Calculated properties

MnZrO3 in R-3, no. 148 by rev-vdW-DF2+U (remark: doubtful) => orientationally averaged effective hole mass (harmonic average) 3.372 m0
ScInAlN3 in Cm, -2.4% biaxial strain in the (001) plane by PBEsol => orientationally averaged effective hole mass (harmonic average) 0.955 m0, ΔE vs. the undeformed cell 15.83 meV atom⁻¹, average of the two in-plane principal stresses (tension taken as positive) -9.758 GPa
Ca4Cl5F3 in P-43m by r2SCAN (remark: doubtful) => orientationally averaged effective hole mass (harmonic average) 1.047 m0
YScN2 in P4/mmm, no. 123 by LAK => orientationally averaged effective hole mass (harmonic average) 0.383 m0
LaScAl2O6 in P4/mmm, no. 123, in the LaYAl2O6 lattice by r2SCAN+D3(BJ)-ATM (remark: doubtful) => orientationally averaged effective hole mass (harmonic average) 0.870 m0
In2Ga2AlP5 in Cm, no. 8 by PBEsol => orientationally averaged effective hole mass (harmonic average) 0.216 m0
SbNbS4 in I-4, no. 82 by r2SCAN+D3(BJ) => orientationally averaged effective hole mass (harmonic average) 0.519 m0
Cu2TaNbO6 in R3 by PBE => orientationally averaged effective hole mass (harmonic average) 2.173 m0
MgMn3S4 in P-4m2, no. 115 by PBEsol => orientationally averaged effective hole mass (harmonic average) 2.056 m0, largest on-site spin moment 3.918 Bohr magnetons
PdAs6H12O4 in C2/m, no. 12 by LDA => orientationally averaged effective hole mass (harmonic average) 1.530 m0
WMoSe4 in P-6m2, +1.5% biaxial strain in the (0001) plane by GFN1-xTB (tight binding) => orientationally averaged effective hole mass (harmonic average) 0.615 m0, ΔE vs. the undeformed cell 4.688 meV atom⁻¹, average of the two in-plane principal stresses (tension taken as positive) 2.519 GPa
CdPbSTe in R3m, no. 160 by PBE => orientationally averaged effective hole mass (harmonic average) 0.757 m0
NaSnP in P63mc, no. 186 by AM05 => orientationally averaged effective hole mass (harmonic average) 0.474 m0
SnSi7C8 in Pm, no. 6 by SCAN => orientationally averaged effective hole mass (harmonic average) 0.649 m0
high quartz (silicon dioxide), at a pressure of 2.5 GPa by LDA (remark: doubtful) => orientationally averaged effective hole mass (harmonic average) 2.613 m0
sulvanite-type Cu3TaSe4 in P-43m, +0.8% uniaxial strain along [111] by LDA+U => orientationally averaged effective hole mass (harmonic average) 0.548 m0, ΔE vs. the undeformed cell 0.203 meV atom⁻¹, applied uniaxial stress (σ > 0 for tension) 0.395 GPa
CaH2O2 in P-3m1, no. 164, (0001) in-plane biaxial strain of -1.5% by rSCAN => orientationally averaged effective hole mass (harmonic average) 1.295 m0
sulphur in P3221, no. 154 by PBE => orientationally averaged effective hole mass (harmonic average) 1.924 m0
TaNbV2O10 in Amm2 by LDA+U => orientationally averaged effective hole mass (harmonic average) 1.776 m0
Sn2GeSiO8 in Cmm2, no. 35 by PBE => orientationally averaged effective hole mass (harmonic average) 1.568 m0, shear modulus (VRH average) 110.0 GPa, aggregate Young's modulus Y (VRH) 277.6 GPa
B2NP in P-4m2, no. 115 by PBEsol+D3 (remark: doubtful: the gap is so narrow that the bands may be inverted) => orientationally averaged effective hole mass (harmonic average) 0.234 m0
WMoS2Se2 in P3m1, no. 156, at a pressure of 2 GPa by PBE => orientationally averaged effective hole mass (harmonic average) 0.727 m0
MgTiO3 in I4/mcm by mBJ (remark: doubtful) => orientationally averaged effective hole mass (harmonic average) 0.816 m0
Ga4Se3S, sheet by SCAN (remark: doubtful) => orientationally averaged effective hole mass (harmonic average) 2.809 m0